Calculated properties

Calculations on monoclinic Mo$_2$SeS$_3$ (Cm) with HSE06 yield a computed E$_g$ (direct) of 2.019 eV.
With HSE06@PBE, we obtain for a neutral Te vacancy (site 5 of 7) in GeBi2Sb2Te7 (P3m1) (36-atom cell) a computed widest DOS gap near the Fermi level E$_F$ of 0.492 eV and a computed E$_{LUMO}$ − E$_{HOMO}$ of 0.492 eV.
With PBEsol, we obtain for cubic zinc copper aluminum oxide (ZnCuAl$_4$O$_8$) (F$\bar{4}$3m) a computed VBM–CBM gap of 0.00 eV.
Calculations on a v$_{\mathrm{Nb}}^{0}$ center (site 2 of 2) in monoclinic lanthanum yttrium niobium oxide (LaYNb$_2$O$_8$) (C2) (24-atom cell, from the pure elements) with PBEsol (remark: doubtful: it includes the strain energy of another functional's geometry) yield a formation energy E$_f$ of 16.50 eV.
With r2SCAN, we obtain for the (010) surface of orthorhombic Ag2SO4 (Fddd) (11.3 Å film) a mean distance to the closest neighbouring atom of 1.731 angstrom, a vertical distance between the film's topmost and bottommost nuclei of 10.02 angstrom and a min. internuclear distance of 1.473 angstrom.
With PET-OMAD-S (machine-learned potential), we obtain for a C54 TiGe$_2$(001) slab (Fddd) (8.8 Å film) a surface energy of 1.62 J/m^2.
Calculations on an orthorhombic Ga$_5$As$_4$Sb(100) slab (Imm2) (8.2 Å film) with PBEsol yield a computed VBM–CBM gap of 0.89 eV.
Calculations on a tetragonal SiTe$_2$(110) slab (I$\bar{4}$2d) (6.7 Å film) with PBE yield an ionization energy of 5.12 eV.